Calculated properties

1. Ga3V3N8 (space group Pm, No. 6), neutral N vacancy (site 5 of 8), vs. pure elements, 28 atoms/cell: PET-OMat-S+D3(BJ) (machine-learned potential) formation energy E_f 1.89 eV